- Zn2HgMgSe4 [No. 115], -4.5% biaxial strain in the (001) plane: HSE calculated band gap Eg 1.61 eV
- InPSnS [No. 160]: HSE (remark: doubtful: it includes the strain energy of another functional's geometry) ΔHf -0.14 eV atom⁻¹
- Al2Se3 [R-3m]: r2SCAN+D3(BJ) calculated Eg^dir 1.522 eV [experiment: Al2Se3 (wurtzite, P63mc): band gap = 3.1 eV (298 K)]
- AuTa4 [No. 69], -1% biaxial strain in the (010) plane: r²SCAN lattice constant a 3.398 Å, length of lattice vector b 4.603 Å, unit-cell edge length c 22.55 Å, calculated density 17.34 g/cm3, mean distance to the closest neighbouring atom 2.808 Å, shortest Ta–neighbor distance in the first coordination shell 2.804 Å
- AgBa2Sb [No. 160]: r²SCAN calculated density 4.708 g/cm3, mean distance to the closest neighbouring atom 3.466 Å, lattice constant a 4.997 Å, unit-cell edge length c 24.68 Å, Sb-site bond length averaged over the 6 nearest neighbours 3.422 Å
- Pt3Rh [No. 47]: r2SCAN-L volume 15.3 Å3/atom
- CsNa2InCl6 [R3]: GGA-PBEsol min. optical phonon freq. at Γ (imag. as negative) 27.22 1/cm, mean electronic dielectric constant ε∞ 2.801, mean long-wavelength refractive index 1.674, Δn (ne − no) -0.010
- Cs4FrHBr4 [No. 87]: HSE volume 47.5 Å3/atom
- La6SnSiC2 [Fm-3m]: GGA-PBEsol density of states within about 0.4 eV of the Fermi energy 0.576 states/eV per atom, G_Hill 41.39 GPa, Young's modulus (Voigt–Reuss–Hill average) 102.8 GPa, single-crystal elastic constant C11 137.5 GPa, single-crystal elastic constant C12 30.65 GPa, single-crystal elastic constant C44 34.85 GPa
- Hf2N [No. 141]: GGA-PBEsol ρ(300 K) 39.6 μΩ·cm
- Al3PO7 [No. 160]: r²SCAN mean electronic dielectric constant ε∞ 2.776, mean long-wavelength refractive index 1.666, Δn (ne − no) -0.009
- TeSe3O8 [No. 40], -1% uniaxial strain along [010]: rVV10 min. optical phonon freq. at Γ (imag. as negative) -30.24 1/cm
- AuZn [P-6m2], on the lattice of AuAl: r2SCAN+rVV10 (remark: doubtful) ⟨vF⟩ 10.03 10⁵ m/s
- ordered GaAs0.5Sb0.5 [No. 115], +2.25% biaxial strain in the (001) plane: r²SCAN (remark: without LO-TO splitting) maximum zone-center phonon frequency (no LO-TO splitting) 243 1/cm
- InZn2YMg [No. 119]: GGA-PBEsol density of states within about 0.2 eV of the Fermi energy 0.484 states/eV per atom, G_Hill 33.45 GPa, Young's modulus (Voigt–Reuss–Hill average) 86.40 GPa, single-crystal elastic constant C11 96.81 GPa, single-crystal elastic constant C12 52.66 GPa, single-crystal elastic constant C13 53.25 GPa
- Hf4Si2AsPTe4 [No. 121]: vdW-DF2 density of states within about 0.4 eV of the Fermi energy 0.251 states/eV per atom
- Rb2SeCl4I2 [No. 139]: PET-MAD-S 1.6 (machine-learned potential) ΔHf -1.19 eV atom⁻¹
- Zn3MgS2Te2 [No. 160]: r2SCAN+SOC (remark: doubtful: it includes the strain energy of another functional's geometry) ΔHf -0.78 eV atom⁻¹
- Au2Cs3I [No. 71], -1% uniaxial strain along [001]: PET-OMat-S (machine-learned potential) (remark: without LO-TO splitting) maximum zone-center phonon frequency (no LO-TO splitting) 70 1/cm
- FeSi-type OsSi [No. 198]: PBEsol on HSE06 bands+SOC isotropically averaged hole mobility (T = 300 K) 107.5 cm²/(V s)
- InGaSSe [R3m], -2% biaxial strain in the (0001) plane: HSE06+D3(BJ) calculated band gap Eg 1.95 eV
- OsScNaH6 [No. 216]: PET-MAD-S 1.6 (machine-learned potential) min. optical phonon freq. at Γ (imag. as negative) 178.4 1/cm
- SrSiAsP [No. 24]: LDA (VWN) (remark: doubtful: it includes the strain energy of another functional's geometry) mixing enthalpy with respect to I-42d SrSiAs2 and I-42d SrSiP2 5.700 meV atom⁻¹
- Cs2HgGeSe4 [I-42m], -2.4% uniaxial strain along [110]: r²SCAN volume 33.0 Å3/atom